Au2MoS6Sn [P1]; r²SCAN+rVV10; density: 5.99 g/cm³; energy above competing phases: 39 meV/atom; cohesive energy: 4.01 eV/atom
O6ScTi3 [C2/c]; r²SCAN+U; density: 4.19 g/cm³; energy above competing phases: 50 meV/atom
NbMnB2 [Pnma]; DFT-r2SCAN; volume: 9.9 Å³ per atom
Mn4B [Pm-3m]; DFT-r2SCAN; magnetic moment: 0.96 μB per atom
ScGe3N5 [P21/m]; DFT-r2SCAN; theoretical band gap: 2.79 eV
Nb12Mn3Sn [Fm-3], double counting: fixed, bands: r2scan, kelvin: 600; r²SCAN+DMFT at 600 K with a fixed double counting; magnetic ions' share of the states at the poorer edge of the gap by DMFT, taken as 0 if there is no gap or a wide band sets it: 0.00 %
NaO5TiV [P2_1/c], spin polarization neglected; DFT-r2SCAN; theoretical least direct gap: 3.17 eV
InMo2Ti [P4/nmm]; DFT-r2SCAN; volume: 17.9 Å³ per atom
Cr2FeNaO8 [C2/m]; r²SCAN+U; formation energy: -1.77 eV per atom
FeMn6 [I4/mmm]; DFT-r2SCAN; volume: 14.0 Å³ per atom
Al6Fe2LiPd3 [P-3m1]; DFT (LDA); magnetic moment: 0.00 μB per atom
MgN4Nb2 [Cm]; DFT-r2SCAN; volume: 12.4 Å³ per atom
LaSb3TeTh2 [Cc]; r²SCAN+rVV10; density: 8.47 g/cm³; energy above competing phases: 34 meV/atom; cohesive energy: 5.25 eV/atom
AuCaCo2Cu2Ge2O12 [Pnnn]; DFT-r2SCAN; magnetic moment: 0.05 μB per atom
BeF4Yb [Pnna]; DFT-HSE06; magnetic moment: 0.00 μB per atom
Ca2Li3O6Sb [C2/m]; DFT-r2SCAN; volume: 11.6 Å³ per atom
B3HO5 [P2_1]; DFT-r2SCAN; shear modulus: 139 GPa; Young's modulus: 325 GPa
Ca2Cu3O5 [Cmmm]; r²SCAN+U; shear modulus: 51 GPa; Young's modulus: 135 GPa
Al8FeMn2 [Cmcm], spin polarization neglected; DFT-r2SCAN; formation energy: -0.14 eV per atom
Mo2Sb3P2 [C2/m]; r²SCAN+rVV10; magnetic moment: 0.00 μB per atom
magnesium orthosilicate [P1]; an optimally tuned hybrid (PBE-based); theoretical excess of the least direct gap over the band gap, by the optimally tuned hybrid: 0.07 eV; tuned share of exact exchange at short range: 33.2 %; spread of the Wannier function that it's tuned on: 2.41 Å²
CdCr2Te4 [Fd-3m]; r²SCAN+rVV10; largest atomic moment: 3.16 μB; magnetisation: 0.36 T; lead of parallel spins over the best other order: 18 meV per magnetic atom
BiO9Ru3 [P3c1]; r²SCAN+rVV10; theoretical band gap: 0.25 eV
Pt4Si [P2_1/m]; DFT-r2SCAN; volume: 15.8 Å³ per atom